DFT (r2SCAN) run on Ba2AgScO4 (space group P4/mmm), (110) surface finished: surface energy = 0.8 J/m^2
DFT (r2SCAN) run on monoclinic Ta11PtSi24(010) slab (space group C2, no. 5) finished: surface energy = 2.1 J/m^2
DFT (r2SCAN) run on rhombohedral CuBi3(0001) slab (space group R-3m, no. 166) finished: ΔE_H* (r2SCAN) = 0.39 eV, E_ads of OOH (r2SCAN) = 3.717 eV, E_ads(H) − E_ads(OOH) (r²SCAN) = -3.32 eV
hybrid DFT (HSE06) run on Ga10Si2O19 (space group Pm) finished: calculated E_gap = 4.5 eV
DFT (r2SCAN) run on Ba3Hg8Sn3 (space group Immm), (123) surface (remark: on (123), N next to Ba, H to Ba and Sn) finished: r2SCAN NH3(g) dissociative chemisorption barrier = 0.95 eV, kinetic barrier to dissociation of surface-bound NH3 with the r2SCAN meta-GGA = 1.68 eV, r2SCAN saddle-point energy for NH3 dissociation = 0.948 eV
DFT (r2SCAN) run on Fe4Co (space group C2/m) finished: formation enthalpy = -0.1 eV per atom
r²SCAN+rVV10 run on perovskite KMgF3 (space group Pm-3m) finished: K0 = 81 GPa [observed: bulk modulus = 75.1 GPa (adiabatic)]
DFT (LDA) run on GaHf6N3 (space group P21/m), (30-1) surface finished: surface energy = 2.0 J/m^2